Computed values

LiSr3TaO6 [#167], neutral Li-on-Ta antisite defect, 44-atom cell / TASK / net spin magnetic moment per cell 4 μB / maximum site-projected spin moment 0.565 μB